Calculated properties

r²SCAN with HSE06 band edges predicts that a palladium dopant on a zirconium site (PdZr) in ordered Hf0.5Zr0.5O2 (P21, No. 4) (an ordered alloy) has a ZPL of the conduction-band-to-defect transition (initial charge state -1) of 2.88 eV, a structural relaxation energy after a defect of charge -1 captures an electron of 1.14 eV, a mean energy of the phonons coupled to electron capture by a center of charge -1 of 53 meV, a lower limit on the Huang–Rhys factor for electron capture by a center of charge -1 of 21.6, a classical energy barrier to non-radiative electron capture by the defect in charge state -1 of 0.66 eV and a free-to-bound emission linewidth at 300 K (electron capture in charge state -1) of 0.66 eV. DD-RSH-CAM predicts that Nb on Zn's site in zinc-blende ZnS (F-43m) has a ZPL of the conduction-band-to-defect transition (initial charge state +2) of 3.05 eV, a structural relaxation energy after a defect of charge +2 captures an electron of 0.39 eV, a mean energy of the phonons coupled to electron capture by a center of charge +2 of 38 meV, a lower limit on the Huang–Rhys factor for electron capture by a center of charge +2 of 10.2, a classical energy barrier to non-radiative electron capture by the defect in charge state +2 of 4.54 eV and a PL band maximum ħω_max for radiative capture of a CBM electron in charge state +2 of 2.66 eV.